According to HISS, Al2Ga2BAs5(11-20) in No. 160 (thickness t = 3.9 Å) has a calculated smallest direct gap of 2.637 eV.
At the HSEsol level, an isolated sheet of ZnS2C2O6F6 in No. 148 (1L) shows a calculated smallest direct gap of 8.217 eV.
According to HISS, Cd2Hg3S3Se2 in Imm2 has a calculated smallest direct gap of 1.103 eV and a hole effective mass (harmonic mean over directions) of 0.238 m0.
At the WC level, the (11-20) surface of RbLaS2 in R-3m (4.3 Å film) shows a calculated smallest direct gap of 3.129 eV.